Task: estimate the GGA-PBEsol result for C4H12Cl2CoN20 in P4nc (at 4 GPa) (remark: doubtful).
Answer: orientationally averaged effective hole mass (harmonic average) 1.084 m_0

Q: What does vdW-DF3-opt1 give for LaCuGe in P-6m2 (+1.5% (0001) biaxial strain)?
A: The cell volume per atom is 22 Å³/atom.

Q: What does rSCAN give for Hf2Zr3N4 in P-3m1 (at a pressure of 6 GPa) (remark: doubtful)?
A: The DOS within ~0.2 eV of EF is 0.380 states/eV per atom.

Task: estimate the r²SCAN result for ordered CdS0.8Te0.2 in I-4.
Answer: electron effective mass 0.13 m_0

Q: What does GGA-PBEsol give for CeRu2CP in Cmcm (+1.5% (001) biaxial strain) (remark: doubtful: the average over energy may be far from the value at the Fermi level itself, and can even change the other way)?
A: The DOS within ~0.2 eV of EF is 1.236 states/eV per atom.

Task: estimate the GGA-PBEsol result for Mo3CoPt2Ni2 in Pmmm.
Answer: E_form -0.1 eV atom⁻¹

Task: estimate the HLE17 result for Sn6Pb5Si5 in P3m1.
Answer: DOS within ~0.4 eV of EF 0.234 states/eV per atom

Task: estimate the HSE result for Pd9AgBi2 in P4/mmm.
Answer: E_form -0.3 eV atom⁻¹

Task: estimate the r²SCAN result for Ba2Al2O5 in P4/mmm.
Answer: electron effective mass 0.68 m_0

Task: estimate the mBEEF result for C30H12O4 in P-1 (remark: doubtful).
Answer: electron effective mass 3.18 m_0

Q: What does r²SCAN give for Ni2Pd4Co3In3 in P3m1?
A: The E_form is -0.1 eV atom⁻¹.

Task: estimate the SCAN result for A15 Cr3Ge.
Answer: calculated band-gap energy 0.0 eV
When it is measured, the band gap is 0 eV (A15, a metal, no gap).

Q: What does LDA give for FeS6F2 in P-1 (moments aligned ferromagnetically)?
A: The net spin moment is 0.4 μB per atom.

Task: estimate the r2SCAN+rVV10 result for PoBiBr in P3m1 (+2% uniaxial deformation along [11-20]).
Answer: cell volume per atom 36 Å³/atom

Task: estimate the r²SCAN result for Mg2Au2Ga in Immm (+1% (010) biaxial strain).
Answer: a-axis lattice constant 4.301 Å, b 5.534 Å, cell length c 7.951 Å, density 8.989 g cm⁻³, average nearest-neighbour interatomic distance 2.689 Å and minimum first-shell distance around Mg 2.848 Å

Q: What does GGA-PBEsol give for LaTi2FeN in P4/mmm (at a pressure of 3 GPa)?
A: The a-axis lattice constant is 3.988 Å, the cell length c is 4.985 Å, the density is 6.377 g cm⁻³, the average nearest-neighbour interatomic distance is 2.259 Å and the mean distance d_avg of the 2 nearest atoms from the La site is 2.492 Å.